PBE gives HfZrSi2O8 (space group I-4m2) an alloy formation enthalpy from the I41/amd parent compounds ZrSiO4 and HfSiO4 of 0.151 meV/atom.